Simulation summary

When monoclinic CrBa2SbO6 [C2/m] (same cell size and shape as Sr2CrSbO6) is calculated with HSE06, the maximum local spin moment is 2.555 μB.